Simulation summary

Q: What does harmonic transition-state theory on rev-vdW-DF2 give for Al–ligand bond cleavage on Al-terminated Al3Ta(110) (Al(CH3CH(CH2)CH3)I* → AlI* + CH3CH(CH2)CH3*) (remark: this method missed its lab check on barriers; the surface itself rearranges)?
A: The log10 of the backward rate constant in s⁻¹ (300 °C, per site at unit coverages) is 11.7.

Task: estimate the harmonic transition-state theory on rev-vdW-DF2 result for the dissociation step *CH3C → *CH3 + *C on the (100) facet of CoSi terminated by both Co and Si (remark: this method missed its lab check on barriers; the surface itself rearranges).
Answer: log10 of the backward rate constant in s⁻¹ (300 °C, per site at unit coverages) 3.0

Task: estimate the harmonic transition-state theory on optB88-vdW//rev-vdW-DF2 result for SiH3SiH2(a) → SiH3(a) + SiH2(a) on the ruthenium (0001) surface (remark: the same calculation in rev-vdW-DF2 missed its lab check on barriers).
Answer: log10 of the backward rate constant in s⁻¹ (300 °C, per site at unit coverages) 8.3

Q: What does harmonic transition-state theory on r2SCAN+rVV10//rev-vdW-DF2 give for the reaction HI* + O* → OH* + I* on Al-terminated θ-CuAl2(001) (remark: the same calculation in rev-vdW-DF2 missed its lab check on barriers; a lower minimum than the products' lies just after the saddle)?
A: The log10 of the backward rate constant in s⁻¹ (300 °C, per site at unit coverages) is 3.1.

Q: What does harmonic transition-state theory on r2SCAN+rVV10//rev-vdW-DF2 give for CCHC* → CHC* + C* on O/Rh(111) (O precoverage = 13.9 nm⁻²) (cell cross-section 1.01 nm^2) (remark: the same calculation in rev-vdW-DF2 missed its lab check on clean surfaces' barriers; an adsorbed atom has sunk below the surface; the saddle has no imaginary mode on a rigid slab; the surface itself rearranges; the layer rearranges into a higher form than its reference, and a lower one may exist; the barrier may be too low, as DFT didn't follow the whole path; the slab's lower magnetic state isn't used)?
A: The log10 of the backward rate constant in s⁻¹ (300 °C, per site at unit coverages) is -10.8.

Task: estimate the harmonic transition-state theory on r2SCAN+rVV10//rev-vdW-DF2 result for the reaction Mo(NH2)(CO)* → Mo(NH2)* + CO* on Mo/N-terminated β-Mo2N(001) (remark: the same calculation in rev-vdW-DF2 missed its lab check on barriers; a lower minimum than the products' lies just after the saddle).
Answer: log10 of the backward rate constant in s⁻¹ (300 °C, per site at unit coverages) 10.7

Q: What does harmonic transition-state theory on rev-vdW-DF2 give for the elementary step SiCl2I2* → SiCl2I* + I* over the silicon-terminated (021) facet of C49-phase TiSi2 (axis convention a < c < b) (remark: this method missed its lab check on barriers; the surface itself rearranges; a bond is so stretched that an adsorbate may be little more than its pieces)?
A: The log10 of the backward rate constant in s⁻¹ (300 °C, per site at unit coverages) is 0.1.

Task: estimate the harmonic transition-state theory on RPBE//rev-vdW-DF2 result for the CoCl* → Co* + Cl* step on the mixed Al–Co-terminated CoAl(110) slab (remark: may include the slab's own magnetism; the program warned about an electronic state).
Answer: log10 of the backward rate constant in s⁻¹ (300 °C, per site at unit coverages) 8.5

Q: What does harmonic transition-state theory on RPBE//rev-vdW-DF2 give for SiO* → O* + Si* on Ni-terminated δ-Ni2Si(100) (b < a < c setting) (remark: the surface itself rearranges)?
A: The log10 of the backward rate constant in s⁻¹ (300 °C, per site at unit coverages) is 7.2.

Task: estimate the harmonic transition-state theory on RPBE//rev-vdW-DF2 result for the elementary step C2H5* → CH3* + CH2* on Al-terminated γ-phase TiAl(110) (remark: a lower minimum than the products' lies just after the saddle).
Answer: log10 of the backward rate constant in s⁻¹ (300 °C, per site at unit coverages) -0.5

Q: What does harmonic transition-state theory on RPBE//rev-vdW-DF2 give for the reaction of adsorbed Al(CH3CH(CH2)CH3)2 with adsorbed RhF6 to give adsorbed Al(CH3CH(CH2)CH3)2F and RhF5 on the Al/Rh-terminated (110) surface of RhAl (remark: further bonds break past the saddle)?
A: The log10 of the backward rate constant in s⁻¹ (300 °C, per site at unit coverages) is -20.3.

Q: What does harmonic transition-state theory on rev-vdW-DF2 give for dissociation of adsorbed C2H2 into 2 adsorbed CH on Ir(111) at a Si precoverage of 16.5 nm⁻² (cell cross-section 1.03 nm^2) (remark: this method missed its lab check on clean surfaces' barriers; the surface itself rearranges; the layer rearranges into a lower form than its reference; the layer has a lower arrangement that the search missed; the layer is metastable)?
A: The log10 of the backward rate constant in s⁻¹ (300 °C, per site at unit coverages) is -14.0.

Task: estimate the harmonic transition-state theory on RPBE//rev-vdW-DF2 result for the decomposition of surface-bound W(C2H5)F5 to surface-bound W(C2H4)F5 and hydrogen adatom on W(110) (remark: a bond is so stretched that an adsorbate may be little more than its pieces; only an estimate, as no saddle converged; a reactant or product has no intact minimum).
Answer: log10 of the backward rate constant in s⁻¹ (300 °C, per site at unit coverages) 2.0

Q: What does harmonic transition-state theory on optB88-vdW//rev-vdW-DF2 give for the reaction Si2* → 2 Si* on Si-terminated NiSi2(111) (remark: the same calculation in rev-vdW-DF2 missed its lab check on barriers)?
A: The log10 of the backward rate constant in s⁻¹ (300 °C, per site at unit coverages) is 4.5.

Q: What does harmonic transition-state theory on RPBE//rev-vdW-DF2 give for the decomposition of adsorbed SiH3OC(CH3)(CHC(CH3)(O)) to adsorbed acetylacetonate and adsorbed SiH3 on the silicon-terminated (011) face of RhSi in the MnP structure (indexed with b < a < c) (acac: acetylacetonate) (remark: DFT didn't follow the whole path)?
A: The log10 of the backward rate constant in s⁻¹ (300 °C, per site at unit coverages) is 3.2 and the log10 of the reaction probability per collision from the gas (300 °C) is -10.5.

Task: estimate the harmonic transition-state theory on RPBE//rev-vdW-DF2 result for the reaction SiCl3F* → SiCl2F* + Cl* on Si-terminated tetragonal MoSi2(112).
Answer: log10 of the backward rate constant in s⁻¹ (300 °C, per site at unit coverages) -5.7 and log10 of the reaction probability per collision from the gas (300 °C) -12.8

Task: estimate the harmonic transition-state theory on rev-vdW-DF2 result for the decomposition of surface-bound BCl3 to surface-bound BCl2 and Cl on Mo(321) with 23.4 coadsorbed B atoms per nm² (cell cross-section 1.11 nm^2) (remark: this method missed its lab check on clean surfaces' barriers; the surface itself rearranges; the layer rearranges into a lower form than its reference; the layer has a lower arrangement that the search missed; the saddle has no imaginary mode on a rigid slab; counts from the reactant's rearranged layer).
Answer: log10 of the backward rate constant in s⁻¹ (300 °C, per site at unit coverages) 9.1

Task: estimate the harmonic transition-state theory on RPBE//rev-vdW-DF2 result for Cl2* → 2 Cl* on the Si-terminated (111) surface of CoSi2 (remark: no saddle, as the path falls straight to the products; a reactant or product has no intact minimum).
Answer: log10 of the backward rate constant in s⁻¹ (300 °C, per site at unit coverages) -12.8

Q: What does harmonic transition-state theory on r2SCAN+rVV10//rev-vdW-DF2 give for the formation of surface-bound ethylcyclopentadienyl and SiH from adsorbed cyclo[C(CH2CH3)(SiH)CHCHCHCH] on the mixed Ni–Si termination of NiSi(111) (remark: the same calculation in rev-vdW-DF2 missed its lab check on barriers)?
A: The log10 of the backward rate constant in s⁻¹ (300 °C, per site at unit coverages) is -2.4.

Task: estimate the harmonic transition-state theory on rev-vdW-DF2 result for the reaction AlH2(acac)* → AlH(acac)* + H* on Ni(111) (acac: acetylacetonate) (remark: this method missed its lab check on barriers).
Answer: log10 of the backward rate constant in s⁻¹ (300 °C, per site at unit coverages) 5.1 and log10 of the reaction probability per collision from the gas (300 °C) 0.0

Task: estimate the harmonic transition-state theory on optB88-vdW//rev-vdW-DF2 result for MoCl5* + H* → MoCl4* + HCl* on Si-terminated Mo5Si3(110) (remark: the same calculation in rev-vdW-DF2 missed its lab check on barriers; a bond is so stretched that an adsorbate may be little more than its pieces; only an estimate, as no saddle converged; further bonds break past the saddle).
Answer: log10 of the backward rate constant in s⁻¹ (300 °C, per site at unit coverages) -0.4

Task: estimate the harmonic transition-state theory on r2SCAN+rVV10//rev-vdW-DF2 result for the fragmentation of adsorbed W(CH2)(CH3) into W(CH3) and CH2 adspecies on Si-terminated t-WSi2(112) (remark: the same calculation in rev-vdW-DF2 missed its lab check on barriers; the surface itself rearranges).
Answer: log10 of the backward rate constant in s⁻¹ (300 °C, per site at unit coverages) 2.6

Task: estimate the harmonic transition-state theory on r2SCAN+rVV10//rev-vdW-DF2 result for SiI4_ad → SiI3_ad + I_ad on IrSi (011) (Si-terminated, axes b < a < c) (remark: the same calculation in rev-vdW-DF2 missed its lab check on barriers; it probably has a faster way to split; an earlier saddle may be higher; a reactant or product has no intact minimum).
Answer: log10 of the backward rate constant in s⁻¹ (300 °C, per site at unit coverages) -3.8

Task: estimate the harmonic transition-state theory on rev-vdW-DF2 result for Al(acac)(CH3)2* → Al(CH3)2* + acac* on the Al/Ir-terminated IrAl(110) surface (acac: acetylacetonate) (remark: this method missed its lab check on barriers; the saddle has no imaginary mode on a rigid slab; the barrier may be far too high, as the path may not begin at the reactant's lowest pose; DFT didn't follow the whole path).
Answer: log10 of the backward rate constant in s⁻¹ (300 °C, per site at unit coverages) 6.6 and log10 of the reaction probability per collision from the gas (300 °C) -2.4